DFT results

Compound; Symmetry; System; Functional; Remark; Result
NiSi2; Fm-3m; stoichiometric crystal; r2SCAN + transition-state theory with r2SCAN vibrations; "this method missed its lab check on diffusion in compounds; which defect holds an off-stoichiometry is unsure; leaves out a mechanism that could be faster"; "Arrhenius activation energy of the Ni net-transport diffusion coefficient (not the tracer one) at 300 °C 2.90 eV; log10 of the mass-transport (non-tracer) diffusion coefficient of Ni in cm²/s at 100 °C -38.6; log10 of the mass-transport (non-tracer) diffusion coefficient of Ni in cm²/s at 300 °C -25.0; log10 of the mass-transport (non-tracer) diffusion coefficient of Ni in cm²/s at 400 °C -21.2; pre-exponential term D0 of Ni diffusion (net transport, not tracer) 3 cm²/s; diffusion activation volume of Ni, net mass transport rather than tracer 0.73 atomic volumes"
Al3Ni; Pnma, #62; Al excess of 0.2 at.%; RPBE + transition-state theory with r2SCAN vibrations; "the same calculation in r2SCAN missed its lab check on diffusion in compounds; leaves out a mechanism that could be faster; a lower path may exist"; "Ea(Ni, ∥ c, 300 °C) for net transport, non-tracer 2.37 eV; log10 of the mass-transport (non-tracer) diffusion coefficient of Ni along the c axis in cm²/s at 100 °C -34.2; log10 of the mass-transport (non-tracer) diffusion coefficient of Ni along the c axis in cm²/s at 300 °C -23.1; log10 of the mass-transport (non-tracer) diffusion coefficient of Ni along the c axis in cm²/s at 400 °C -20.0"
Ni2Si; Pnma, #62; Ni excess of 0.2 at.%; r2SCAN + transition-state theory with r2SCAN vibrations; "this method missed its lab check on diffusion in compounds; a lower path may exist"; "Ea(Ni, ∥ c, 300 °C) for net transport, non-tracer 2.29 eV; log10 of the mass-transport (non-tracer) diffusion coefficient of Ni along the c axis in cm²/s at 100 °C -32.0; log10 of the mass-transport (non-tracer) diffusion coefficient of Ni along the c axis in cm²/s at 300 °C -21.2; log10 of the mass-transport (non-tracer) diffusion coefficient of Ni along the c axis in cm²/s at 400 °C -18.2; D0 of Ni for net transport (not tracer), ∥ c 0.08 cm²/s; activation volume for net-transport (non-tracer) diffusion of Ni along the c axis 0.85 atomic volumes"
NiSi; Pnma, #62; Si excess of 0.2 at.%; RPBE + transition-state theory with r2SCAN vibrations; "the same calculation in r2SCAN missed its lab check on diffusion in compounds; a lower path may exist"; "local Arrhenius slope at 300 °C, as an activation energy, of the net-transport (not tracer) diffusivity of Ni in the b direction 1.85 eV; log10 D_Ni (cm²/s) at 100 °C, ∥ b, net transport, not tracer -28.4; log10 D_Ni (cm²/s) at 300 °C, ∥ b, net transport, not tracer -19.8; log10 D_Ni (cm²/s) at 400 °C, ∥ b, net transport, not tracer -17.4"